Calculated properties

## Ag2BeGeO4 (Pc)
DFT-HSE06 results
computed band gap: 2.3 eV

## NaGeN (P63mc)
r2SCAN+rVV10 results
computed band gap: 2.2 eV

## Zn2GeSe4 (I-42m)
G0W0 with spin-orbit coupling results
computed band gap: 2.8 eV

## K2AgRhBr6 (P-3m1, No. 164)
DD-r2SCANH with spin-orbit coupling results
computed band gap: 3.3 eV

## MgSnSb2 (I-42d)
DFT-HSE06 results
computed band gap: 1.0 eV

## Ag2HgSiTe3S (Cm, No. 8)
DFT-HSE06 results
computed band gap: 1.1 eV

## CaAu2S2 (I41/amd, No. 141)
DFT-HSE06 results
computed band gap: 2.2 eV

## Li2WS4 (I-42m, No. 121)
vdW-DF-cx results
computed band gap: 1.7 eV

## HoGaO3 (Pnma)
DD-r2SCANH results
remark: 4f levels left out
computed band gap: 7.0 eV

## K2SrMgSb2 (Pmc21, No. 26)
r2SCAN+rVV10 results
computed band gap: 1.2 eV

## HgZrS2 (P-3m1)
DFT-HSE06 results
computed band gap: 0.1 eV

## AgZn2AlO4 (I-42m, No. 121)
DFT-HSE06 results
computed band gap: 1.9 eV